{"formula": "ferrous sulfide", "sg": "P6̄m2", "case": "on the lattice of TiS", "xc": "HSE", "magnetic moment [μB per atom]": 2.00}
{"formula": "InAsS₄", "sg": "I4̄", "xc": "GGA-PBEsol", "bulk modulus [GPa]": 18}
{"formula": "Hf₄GaSe₈", "sg": "F4̄3m", "xc": "TPSS", "remark": "doubtful: it includes the strain energy of another functional's geometry", "formation energy [eV per atom]": -1.20}
{"formula": "CdZn₃Se₄", "sg": "I4̄2m", "xc": "MS-PBEl", "volume [Å³ per atom]": 24.7}
{"formula": "Hg2CaGe", "sg": "Fm-3m", "xc": "OFR2", "formation energy [eV per atom]": -0.26}
{"formula": "MgZn₂S₃", "sg": "I4̄m2", "xc": "GGA-PBEsol", "static dielectric constant": 8.2}
{"formula": "ZrAlGe", "sg": "Cmcm", "xc": "r²SCAN", "formation energy [eV per atom]": -0.57}
{"formula": "HgGa₂O₂Se₂", "sg": "P1", "xc": "SevenNet-l3i5 (machine-learned potential)", "volume [Å³ per atom]": 21.1}
{"formula": "MgAu₂SiSe₄", "sg": "I4̄2m", "xc": "rev-vdW-DF2", "formation energy [eV per atom]": -0.33}
{"formula": "Nb₄GaC₂", "sg": "R3̄m", "xc": "PET-MAD-S 1.6 (machine-learned potential)", "volume [Å³ per atom]": 14.4}
{"formula": "Pb3GeHg2Te6", "sg": "Cmmm", "xc": "r²SCAN", "formation energy [eV per atom]": -0.23}
{"formula": "Zr4Pt2NiPd", "sg": "Pm", "case": "+1.6% biaxial strain in the (001) plane, other dimensions held", "xc": "r²SCAN", "density of states within about 0.2 eV of the Fermi level [states/eV per atom]": 0.723, "energy relative to the unstrained cell [meV/atom]": 10.55, "mean in-plane stress, positive in tension [GPa]": 5.515}